Calculated properties

Si dangling bond back-bonded to three Si atoms near the Si2N2O/Si(001) interface, 1.0 Å into the Si from interface 2, total charge -1, reaction: Si-H → H in one of that atom's back bonds by r2SCAN + harmonic transition-state theory (remark: one path at one site in one model; a carrier stays in the bands, so the reacting atoms have another charge; only H's modes are counted; no tunnelling; the same calculation in HSE06 missed its lab check) -> deuterium kinetic isotope effect (kH/kD) on the forward rate constant at 125 °C 1.9, deuterium kinetic isotope effect (kH/kD) on the forward rate constant at 400 °C 1.6, H/D KIE for the reverse step at 125 °C 1.4, H/D KIE for the reverse step at 400 °C 1.4